Simulation summary

formula & symmetry & system & method & remark & result \\
\hline
the reaction Ir(acac)(CO)2* + O* → Ir(acac)(CO)* + CO2* on Ir(100) & - & acac: acetylacetonate & r²SCAN+rVV10//rev-vdW-DF2 & this method puts whole depositions too far uphill & ΔE$_{rxn}$ (species adsorbed separately) -0.02 eV \\
Ti3SiC2 & P63/mmc & Be migration by the vacancy mechanism, on Si's site, paired with a vacancy of Si & DFT-r2SCAN & this method missed its lab check & Q at fixed vacancy concentration 0.79 eV \\
amorphous porous organosilicate (SiCOH) with a 2:3 molar ratio of methyl groups to silicon (Si$_{27}$C$_{18}$O$_{45}$H$_{54}$ structural model) & - & reaction Si-O + H2S → Si-SH + H-O of one molecule with one Si-O bond, single typical site: bond length 1.61 Å, Si under attack with 4 O neighbors, departing O with 2 Si neighbors and a bond angle of 149° & r²SCAN on r²SCAN+rVV10 geometries & the same calculation in r2SCAN+rVV10 missed its lab check on reaction energies; the glass is a bond-switching model & reaction energy relative to the gas-phase molecule and the pristine glass (negative = exothermic) 1.29 eV \\
diamond cubic Si & - & Au$_\text{Si}$-Li$_\text{i}$, charge +1, spin 3/2, about C3v symmetry, nucleus: Si with 4 Si at 2.35 to 2.36 Å, 5.86 Å from the atom with the most spin, mean of 3 alike & DD-PBE0 on HSE06 geometries & the ground state is unsure & integrated spin magnetization in the atom's Voronoi volume 0.037 electrons \\
otherwise H-covered 2×1 surface of 3C-SiC(001) & - & reaction Al(CH3)3(g) → Al(CH3)2* + CH3* (dissociative adsorption) at the two atoms of one dimer (bare Si and bare Si), surface supercell of 1.52 nm² & r²SCAN+rVV10 & this method missed its lab check on barriers; no saddle was found; the barrier from the intact adsorbed state is unknown & E$_{a}$ from the start of the path 0.00 eV \\
Ru(0001) with no preadsorbed species & - & band of the W-F stretch of F bonded to Ru and W (the higher in wavenumber of 2 such; one mode per cell) at the reacting site after the step WF6 → WF5* + F*, simulation cell of 1.0 nm² & r²SCAN+rVV10 & such values missed their lab check in r2SCAN+rVV10; the product may have lower forms & harmonic wavenumber 437 1/cm \\
MFM capacitor at V = 0 (film: Pca21 ZrO$_{2}$ (001), both electrodes: W (110)) & - & 8 cation planes thick, bcc W strained to fit the film, abrupt single-domain model, polarization counted from cubic fluorite, with 1 O removed for each outermost cation at its top interface & RPBE on r²SCAN+rVV10 geometries & not checked against measurements; such voltages were far off in lab checks, mostly with the wrong sign & V$_{bi}$ at D = 0 (top electron barrier minus bottom) -0.72 V \\
FE Hf$_{0.5}$Zr$_{0.5}$O$_{2}$(001) (Pca2_1) between Si-terminated CoSi$_{2}$(001) plates with no voltage across them & - & 8 cation planes thick, ordered alloy, fluorite-type CoSi2 strained to fit the film, abrupt single-domain model, polarization counted from cubic fluorite, with 1/2 O removed and 1/2 N added for each outermost cation at its top interface, at the top electrode & TASK on r²SCAN+rVV10 geometries & the same calculation in r2SCAN+rVV10 missed its lab check; the electrode is strained by up to 5.1%; includes any change in the interface's bonding & change in the interfacial barrier E$_{C}$ − E$_{F}$ on ferroelectric switching (P away from minus toward the electrode) -0.54 eV \\